Simulation summary

m-Ni4B3, dilute Cu dopant
functional: r2SCAN meta-GGA
remark: it replaces Ni; with a chemical potential of -0.48 eV for the replaced atom
heat of solution from its element: 0.35 eV

η-Mo3Fe3N, dilute Sn dopant
functional: r2SCAN meta-GGA
remark: it replaces Fe; with a chemical potential of 0.0 eV for the replaced atom
heat of solution from its element: 0.37 eV

Al3 Ti1 [#139], dilute Mg dopant
functional: r2SCAN meta-GGA
remark: it replaces Ti; with a chemical potential of -1.75 eV for the replaced atom
heat of solution from its element: 0.41 eV

Ru9 Sb8 Zn7 [#225], dilute Al dopant
functional: r2SCAN meta-GGA
remark: it replaces Zn; with a chemical potential of -0.28 eV for the replaced atom
heat of solution from its element: -1.22 eV

omega-Zr [P6/mmm], dilute Ir solute
functional: r2SCAN meta-GGA
remark: it replaces Zr
heat of solution from its element: -1.01 eV
heat of solution at saturation: 1.29 eV
change of volume: -6.9 Å³ per solute atom

hexagonal MoP, dilute Sb dopant
functional: r2SCAN meta-GGA
remark: it replaces P; with a chemical potential of -1.42 eV for the replaced atom
heat of solution from its element: 1.58 eV

rock-salt TaN, dilute niobium substitutional on tantalum
functional: r2SCAN meta-GGA
remark: with a chemical potential of -0.6 eV for the replaced atom
heat of solution from its element: -1.08 eV

α-ZrSi, dilute P dopant
functional: r2SCAN meta-GGA
remark: it replaces Si; with a chemical potential of -1.24 eV for the replaced atom
heat of solution from its element: -1.62 eV

alpha-SnO [P4/nmm], dilute Sr solute on Sn's site
functional: r2SCAN+rVV10
remark: with a chemical potential of 0.0 eV for the replaced atom
heat of solution from its element: -3.14 eV

Al1 C4 Ti3 [#221], dilute Cu dopant
functional: r2SCAN meta-GGA
remark: it replaces C; with a chemical potential of 0.0 eV for the replaced atom
heat of solution from its element: 1.15 eV

Mn3SnN antiperovskite, dilute Ir dopant
functional: r2SCAN meta-GGA
remark: it replaces Sn; with a chemical potential of -0.14 eV for the replaced atom
heat of solution from its element: -0.09 eV

fluorite-type CoSi2, dilute V dopant
functional: r2SCAN meta-GGA
remark: it replaces Si; with a chemical potential of -0.25 eV for the replaced atom
heat of solution from its element: -0.17 eV

ε-Cu3Sn [#59], dilute Ga dopant
functional: r2SCAN meta-GGA
remark: it replaces Sn; with a chemical potential of 0.0 eV for the replaced atom
heat of solution from its element: -0.37 eV

Ge2 V1 [#180], dilute Nb dopant
functional: r2SCAN meta-GGA
remark: it replaces V; with a chemical potential of -0.67 eV for the replaced atom
heat of solution from its element: -1.11 eV

β1-Cu3Al [#225], dilute Sc dopant
functional: r2SCAN meta-GGA
remark: it replaces Al; with a chemical potential of -0.61 eV for the replaced atom
heat of solution from its element: -0.07 eV

permingeatite (Cu3SbSe4), dilute Al dopant
functional: r2SCAN meta-GGA
remark: it replaces Sb; with a chemical potential of -0.5 eV for the replaced atom
heat of solution from its element: -2.64 eV

C3 N1 Ti4 [#221], dilute Ir dopant
functional: r2SCAN meta-GGA
remark: it replaces Ti; with a chemical potential of -2.0 eV for the replaced atom
heat of solution from its element: 2.13 eV

N5 Nb4 [#87], dilute Cu dopant
functional: r2SCAN meta-GGA
remark: it replaces Nb; with a chemical potential of -2.73 eV for the replaced atom
heat of solution from its element: 1.28 eV

B20 CoSi [#198], dilute Sr dopant
functional: r2SCAN meta-GGA
remark: it replaces Si; with a chemical potential of -0.96 eV for the replaced atom
heat of solution from its element: 5.87 eV

La3V2N6 [I4/mmm], dilute Fe solute
functional: r2SCAN meta-GGA
remark: it replaces V; with a chemical potential of -2.29 eV for the replaced atom
heat of solution from its element: 0.42 eV

Ca1 Co2 Ge2 [#139], dilute Ba dopant
functional: r2SCAN meta-GGA
remark: it replaces Ca; with a chemical potential of -1.58 eV for the replaced atom
heat of solution from its element: -0.35 eV

C49 HfSi2 [#63], dilute Rh dopant
functional: r2SCAN meta-GGA
remark: it replaces Si; with a chemical potential of 0.0 eV for the replaced atom
heat of solution from its element: -0.67 eV

YFe2Al10 [Cmcm], dilute Sn solute
functional: r2SCAN meta-GGA
remark: it replaces Al; with a chemical potential of -0.11 eV for the replaced atom
heat of solution from its element: 0.72 eV

CuAu-I-type MnPt, dilute Ga dopant
functional: r2SCAN meta-GGA
remark: it replaces Mn; with a chemical potential of -1.23 eV for the replaced atom
heat of solution from its element: -0.79 eV

B1 TiC, dilute vanadium substitutional on titanium
functional: r2SCAN meta-GGA
remark: with a chemical potential of -1.96 eV for the replaced atom
heat of solution from its element: -1.20 eV

La5Ru3Al2 [I213], dilute Mn solute
functional: r2SCAN meta-GGA
remark: it replaces Al; with a chemical potential of -1.09 eV for the replaced atom
heat of solution from its element: 0.09 eV

L10 MnIr, dilute Y dopant
functional: r2SCAN meta-GGA
remark: it replaces Mn; with a chemical potential of -0.91 eV for the replaced atom
heat of solution from its element: 0.43 eV

3R-CaSi2, dilute Ga dopant
functional: r2SCAN meta-GGA
remark: it replaces Si; with a chemical potential of -0.07 eV for the replaced atom
heat of solution from its element: -0.11 eV

Mn3 Pd5 [#65], dilute Mg dopant
functional: r2SCAN meta-GGA
remark: it replaces Mn; with a chemical potential of -0.88 eV for the replaced atom
heat of solution from its element: -1.20 eV

alpha-W, dilute Co dopant
functional: r2SCAN meta-GGA
remark: it replaces W
heat of solution from its element: 1.05 eV
heat of solution at saturation: 1.05 eV
change of volume: -3.4 Å³ per solute atom
solute moment: 2.0 μB

Heusler Rh2CuSn [#225], dilute Ir dopant
functional: r2SCAN meta-GGA
remark: it replaces Rh; with a chemical potential of -0.49 eV for the replaced atom
heat of solution from its element: 0.15 eV

In1 Sc3 [#221], dilute Sn dopant
functional: r2SCAN meta-GGA
remark: it replaces In; with a chemical potential of -1.46 eV for the replaced atom
heat of solution from its element: -2.02 eV